First-principles data

Calculations on an ultrathin sheet of SnO (+4.8% uniaxial strain along a shortest lattice vector, other dimensions held) with PET-OMAD-S (machine-learned potential) yield a softest optical mode frequency at q = 0 (negative if unstable) of 102.3 cm-1.